Ge2LaMn3 (P6_3/mmc, hexagonal), Mn-site Cu (Cu(Mn)) (7-fold site), 16.7% Cu by PBEsol+DMFT → max. long-lived d moment (PM state) 3.588 μ_B, max. d-shell μ_inst 3.726 μ_B